At the GW (G₀W₀@PBE) level, HfZrO4 (#7) shows a calculated bandgap energy of 5.45 eV. At the GW (G₀W₀@PBE) level, cubic BaSnO3 (#221) (+1.5% (111) biaxial strain) shows a calculated bandgap energy of 1.57 eV. As measured, unstrained BaSnO3 (perovskite, Pm-3m) has a band gap of 3.1 eV. According to r2SCAN, V2TaAsS6 (Cm) (remark: doubtful: the gap is so narrow that the bands may be crossed or inverted) has a calculated bandgap energy of 0.07 eV. According to GW (G₀W₀@PBE), tetragonal perovskite PbTiO3 (+2.4% (001) biaxial strain) has a calculated bandgap energy of 3.30 eV. At the r2SCAN level, PbSi4C5 (#160) (-3.6% (0001) biaxial strain, out-of-plane dimension fixed) shows a calculated bandgap energy of 0.27 eV. At the PBE level, Mg2Cl3Br (#187) shows a calculated bandgap energy of 2.82 eV. At the PBEsol level, Mg2CdZn2Te5 (Imm2) shows a calculated bandgap energy of 1.37 eV. At the HSE06@PBE level, Ca2SnO4 (#55) (in the unit cell of Ca2PbO4) shows a calculated bandgap energy of 4.04 eV. In the lab, unstrained Ca2SnO4 (Pbam) shows a band gap of 5.05 eV. At the PBE level, KNaGeF6 (#216) (-0.5% (001) biaxial strain) shows a calculated bandgap energy of 5.70 eV. At the GLLB-SC level, AlB2P3 (P3m1) (+1% uniaxial strain along [0001]) shows a calculated bandgap energy of 0.57 eV. At the B3PW91 level, 1T-SnSe2 (#164) shows a calculated bandgap energy of 1.33 eV. Measurements on SnSe2 (P-3m1) find a band gap of 1.0 eV (n-type). At the AM05 level, TaNb2CN2 (#8) shows a calculated bandgap energy of 0.00 eV. According to HSE06+D3(BJ), Ti2Sn3O10 (#65) has a calculated bandgap energy of 3.32 eV. At the r2SCAN level, SnMgO2 (#74) (+3% (001) biaxial strain) shows a calculated bandgap energy of 1.97 eV. According to PBE, HfZrC2 (#166) (uniaxial strain ε = -3.6% along [1-100]) has a calculated bandgap energy of 0.00 eV. According to PBE0, MgZnSc4Se8 (#216) has a calculated bandgap energy of 2.15 eV. At the PBEsol level, Ti5Pt5Ge3Si2 (R3m) (+2.4% biaxial strain in the (0001) plane) shows a calculated bandgap energy of 0.67 eV. According to LDA, a 2D slab of WMoSe4 (in-plane ε_xx = ε_yy = +3%) has a calculated bandgap energy of 1.33 eV. According to r2SCAN, Ag3Zn2 (#166) has a calculated bandgap energy of 0.00 eV. At the PBE level, InAlNAs (P3m1) shows a calculated bandgap energy of 0.00 eV. At the PBEsol level, PbGe2SiO8 (#35) (in the unit cell of WGe2SiO8) shows a calculated bandgap energy of 1.14 eV. According to PBE0, Hf2N2O (#139) has a calculated bandgap energy of 3.74 eV. According to AM05, Li2TaNbO6 (#146) has a calculated bandgap energy of 3.38 eV. At the HSE06@PBE level, Pb2WTeO8 (#82) shows a calculated bandgap energy of 3.75 eV. According to HSE06, CuGaSiO4 (Cc) (+1% biaxial strain in the (001) plane, other dimensions held) has a calculated bandgap energy of 1.81 eV. According to B3PW91, Ge2TeSe (#26) has a calculated bandgap energy of 1.17 eV. According to PBE+D3(BJ), ZnO (#216) has a calculated bandgap energy of 0.65 eV. When it is measured, the band gap is 3.27 eV (zinc blende). According to PBE0@PBE, ZrSi2O6 (#21) (+2.4% (001) biaxial strain) has a calculated bandgap energy of 7.50 eV. At the r2SCAN level, TiWGe2 (#25) shows a calculated bandgap energy of 0.00 eV. At the HSE06@PBE level, MgCd2HgTe4 (#6) (shear strain of +1.12% between the [010] and [100] directions) shows a calculated bandgap energy of 1.39 eV. At the LDA level, PbCaTi2O6 (#123) shows a calculated bandgap energy of 1.93 eV. According to PBEsol, In3Ga2Al3N8 (#156) has a calculated bandgap energy of 0.55 eV.